crystal & space group & functional & remark & energy relative to the composition-weighted average of SnSe2 and ZrSe2 in their R-3m forms [meV atom⁻¹] \\
\hline
rhombohedral ZrSn3Se8 & R-3m & MACE-MPA-0 (machine-learned potential) & doubtful: it includes the strain energy of another functional's geometry & 33.61 \\